Computed values

Calculations on the PdTe2/3C-SiC(001) metal-semiconductor junction with r²SCAN with HSE06 band edges (remark: this method failed its lab check) yield an electron barrier of 0.19 eV and a hole barrier of 2.03 eV.

With r²SCAN with hybrid band edges, we obtain for the amorphous Ga0.6Hf0.4O1.7/GaN heterojunction (remark: a learned potential made the glass; this method failed a lab check: barrier for electrons) an electron barrier of 1.051 eV.

With r²SCAN+rVV10, we obtain for hexagonal CrSb(0001)/cubic Ir(111) a work of separation of 3.55 J/m², a shortest distance across of 2.43 Å and a contact potential of -2.14 eV.

With r²SCAN+rVV10, we obtain for tetragonal AgInS2(101)/tetragonal ZnGeAs2(101), lattice match 2 a work of separation of 0.84 J/m², a shortest distance across of 2.32 Å and an interface dipole of 0.85 eV.

With r²SCAN with HSE06 band edges, we obtain for the YSb/Si(110) metal-semiconductor junction (remark: this method failed its lab check) an electron barrier of 0.74 eV and a hole barrier of 0.38 eV.

Calculations on the CuS/6H-SiC(000-1) metal-semiconductor junction with DFT (r2SCAN) yield an interface energy of 0.47 J/m².

Calculations on hexagonal C(0001)/cubic YSb(100) with r²SCAN+rVV10 yield a work of separation of 0.32 J/m², a shortest distance across of 3.82 Å and a contact potential of 0.14 eV.

With r²SCAN+rVV10, we obtain for I4/mcm Fe2B(101) on P-6m2 WN(0001) a work of separation of 5.99 J/m², a shortest distance across of 2.26 Å and a contact potential of -1.08 eV.